{"formula": "In2NpCl4F2", "sg": "C2/m", "xc": "r²SCAN+rVV10", "net magnetic moment μ [Bohr magnetons per atom]": 0.33}
{"formula": "CePuH2Br4", "sg": "P-6m2", "xc": "r²SCAN+rVV10", "net magnetic moment μ [Bohr magnetons per atom]": 0.75}
{"formula": "Cs2VTe3", "sg": "Cmcm", "xc": "r²SCAN+rVV10", "net magnetic moment μ [Bohr magnetons per atom]": 0.00}
{"formula": "Cu2U3O8(CO3)2(OH)2·4H2O", "sg": "P-1", "xc": "r²SCAN+rVV10", "net magnetic moment μ [Bohr magnetons per atom]": 0.05}
{"formula": "Sc2Mn3Ni", "sg": "C2/m", "xc": "r²SCAN", "net magnetic moment μ [Bohr magnetons per atom]": 0.00}
{"formula": "SrPuN2", "sg": "R-3m", "xc": "r²SCAN", "net magnetic moment μ [Bohr magnetons per atom]": 1.00}
{"formula": "Li8GdO6", "sg": "R-3", "xc": "r²SCAN", "net magnetic moment μ [Bohr magnetons per atom]": 0.40}
{"formula": "V12Zn3Ge", "sg": "Pmmm", "xc": "r²SCAN", "net magnetic moment μ [Bohr magnetons per atom]": 0.00}